First-principles data

When the reaction O-H* + MoO2Cl2 → O-MoO2Cl* + HCl at a full inhibitor layer of CF3COOH (bound by CF3COOH + OH* → C2O2F3* + H2O; 3.4 per nm²) on amorphous SiO2 with 4.1 OH/nm² (surface cell area 1.45 nm²) is calculated with r²SCAN+rVV10 (remark: not checked against measurements; one patch of a glass that a learned potential made; the slab has a lower form), the transition-state energy (relative to the separated reactants) is 0.85 eV, the activation barrier (from the adsorbed state) is 1.38 eV, the reaction energy (from the separated reactants to the adsorbed products) is 0.34 eV and the reaction energy (from the separated reactants to the separated products) is 0.62 eV.

When the reaction HfI4 → HfI3* + I* at a full inhibitor layer of acetylacetone (enol) (bound by Hacac → C5H7O2* + ½ H2; 2.7 per nm²), less one molecule per cell, on clean W(110) (surface cell area 1.48 nm²) is calculated with rev-vdW-DF2//r²SCAN+rVV10 (remark: not checked against measurements), the transition-state energy (relative to the separated reactants) is -2.53 eV, the activation barrier (from the adsorbed state) is 0.69 eV, the shift of the transition-state energy by the inhibitor (inhibited less uninhibited surface, each at its best site) is 2.17 eV and the reaction energy (from the separated reactants to the adsorbed products) is -2.66 eV.

We ran ωB97M-V//r²SCAN+rVV10 on the reaction [CH3O3S]* + MoO2Cl2 → Cl* + [CH3O3S]MoO2Cl at a full inhibitor layer of methanesulfonic acid (bound by MeSO3H + NH2* → CH3SO3* + NH3; 3.4 per nm²), less one molecule per cell, on amorphous Si3N4 with surface densities of 4.3 NH2 and 4.3 NH per nm² (surface cell area 1.16 nm²) (remark: not checked against measurements; its edge-sharing tetrahedra may be unusually reactive; one patch of a glass that a learned potential made; the slab has a lower form) and found that its transition-state energy (relative to the separated reactants) is 1.28 eV, its activation barrier (from the adsorbed state) is 2.33 eV, its reaction energy (from the separated reactants to the adsorbed products) is -0.28 eV and its reaction energy (from the separated reactants to the separated products) is 0.90 eV.

We ran rev-vdW-DF2//r²SCAN+rVV10 on the reaction O-H* + Ru(EtCp)2 → O-Ru(EtCp)* + EtCpH (Ru(EtCp)2 = bis(ethylcyclopentadienyl)ruthenium) at a full inhibitor layer of aniline (bound by aniline + OH* → C6H6N* + H2O; 4.5 per nm²) on amorphous Al2O3 with 7.2 OH per nm² (1.11 nm² cell) (remark: not checked against measurements; from a constrained structure, not a true saddle; one patch of a glass that a learned potential made; the slab has a lower form) and found that its transition-state energy (relative to the separated reactants) is 8.73 eV, its activation barrier (from the adsorbed state) is 9.34 eV and its shift of the transition-state energy by the inhibitor (inhibited less uninhibited surface, each at its best site) is 7.80 eV.